According to r²SCAN+rVV10, a shorted thin-film capacitor of wurtzite-structured Al₀.₇₅Y₀.₂₅N(0001) with N-terminated HfN(111) as top and bottom electrodes (rock-salt HfN strained to fit a film 8 cation layers thick, ordered alloy with the less common cation in zigzag chains, sharp interfaces, single domain, polarized toward the interface in question) (remark: not checked against measurements; an electrode reconstructed) has a surface density of contacts between the film's Al and the electrode's N of 8.1 per nm², a closest Al(film)···N(electrode) contact of 1.92 Å, a mean contact distance d(Al_film–N_electrode) of 1.94 Å, a surface density of contacts between the film's Y and the electrode's N of 2.7 per nm², a closest Y(film)···N(electrode) contact of 2.25 Å and a mean contact distance d(Y_film–N_electrode) of 2.25 Å.